{"formula": "Hf2NiAl3", "sg": "R-3m", "xc": "DFT (LDA)", "spin-fluctuation repulsion μs": 0.21}
{"formula": "Bi2Sn3Te6", "sg": "R-3m", "xc": "HSE06+D3", "remark": "k-mesh untested", "mean lattice contribution to the thermal conductivity at room temperature with all elements monoisotopic (Boltzmann equation, HSE06) [W/mK]": 1.82}
{"formula": "CrB-type NbB", "case": "(010) surface", "xc": "DFT-r2SCAN", "γ_surf [J/m^2]": 3.5}
{"formula": "SrCoF5", "sg": "P21/c", "xc": "Boltzmann equation in r2SCAN", "fractional contribution of intermode tunnelling to κph at room temperature from the phonon Boltzmann equation in r2SCAN [%]": 55.20, "average phonon broadening relative to mode frequency at room temperature from the BTE with the r2SCAN functional [%]": 5.93}
{"formula": "MnPd3Ge2", "sg": "Pmc21", "xc": "DFT-r2SCAN", "max. atomic moment [μ_B]": 4.00, "magnetization [T]": 0.51, "absolute DOS spin polarization at EF [%]": 24, "energy gain of the FM state over the most stable alternative spin configuration [meV per magnetic atom]": 8}
{"formula": "MgB2O4", "sg": "C2/c", "xc": "DFT-r2SCAN", "atomic volume [Å³/atom]": 8}
{"formula": "Ag2CuSbO4", "sg": "P1", "xc": "DFT-HSE06", "net spin moment [Bohr magnetons per atom]": 0.0}
{"formula": "NiCO3", "sg": "R-3c", "case": "temperature: 300", "xc": "Boltzmann equation in the hybrid HSE06", "remark": "without scattering by spins", "orientation-averaged phonon thermal conductivity at room temperature calculated with the HSE06 hybrid functional [W/mK]": 11.94, "lattice thermal conductivity along the least conductive direction at room temperature (BTE, HSE06) [W/mK]": 11.92, "ratio of maximum to minimum directional lattice thermal conductivity at room temperature from the Boltzmann transport equation with HSE06": 1.00}
{"formula": "ZnMn2O4", "sg": "I41/amd", "xc": "r2SCAN+U, with HSE06's ε∞", "total (electronic + ionic) dielectric constant": 11}
{"formula": "AlTa3N4", "sg": "Pm-3m", "xc": "DFT-r2SCAN", "formation energy per atom [eV per atom]": -0.9}
{"formula": "ScMg2Ni", "sg": "I4/mmm", "xc": "phonons alone in r2SCAN, at 300 K", "electron MFP at room temperature from r²SCAN [nm]": 6.6}
{"formula": "wolframite-type ScTaO4", "xc": "first-order quasi-harmonic phonons in HSE06 (with r2SCAN's k-mesh correction)", "V(300 K) from first-order QHA with HSE06 [Å³/atom]": 11.71, "HSE06 share of the thermal expansion from γ > 0 modes offset by γ < 0 modes at room temperature [%]": 2}
{"formula": "L21 ScCu2In", "xc": "phonons alone in r2SCAN, at 300 K", "electron mean free path λ at room temperature (r2SCAN, with any SOC correction) [nm]": 10.3, "r2SCAN electron-phonon resistivity at room temperature, SOC-corrected where applicable [μΩ·cm]": 14.18}
{"formula": "HgCd4Te5", "sg": "R3m", "case": "temperature: 300, mass of: Hg, mass: 65.4", "xc": "Boltzmann equation in r2SCAN+rVV10, with Hg's mass set to 65.4", "off-diagonal share of the phonon thermal conductivity at room temperature from r2SCAN Boltzmann transport with one atomic species assigned a different mass [%]": 6.59, "four-phonon contribution to the total scattering rate of heat-carrying phonons at room temperature with one element's mass modified (BTE, r2SCAN) [%]": 41.8, "mean free path Λ50 at which the normalized cumulative κ_lat reaches 0.5 (r²SCAN BTE, one element's mass modified, T = 300 K) [nm]": 47.3, "κph,a (300 K, r2SCAN BTE, modified mass for one atomic species) [W/mK]": 2.35, "κl,b (300 K, BTE, r2SCAN, mass substitution on one element) [W/mK]": 2.35, "phonon thermal conductivity in the c direction at room temperature from the BTE with r2SCAN force constants and one element assigned a different mass [W/mK]": 1.94}
{"formula": "BaMn2Sb2", "sg": "I4/mmm", "xc": "DFT-r2SCAN", "remark": "without scattering by spins", "κph,a (300 K, r2SCAN BTE) [W/mK]": 2.64, "b-axis κl at room temperature obtained by solving the BTE with the r²SCAN functional [W/mK]": 2.64, "κL,c(300 K) from DFT (r2SCAN) + phonon BTE [W/mK]": 1.31, "r2SCAN-BTE orientationally averaged lattice thermal conductivity at room temperature in the isotopically pure limit [W/mK]": 2.20, "max. principal κL (300 K, BTE, r2SCAN) [W/mK]": 2.64}
{"formula": "dolomite-type SrSn(BO3)2", "xc": "r2SCANh", "computed bandgap energy [eV]": 5.6}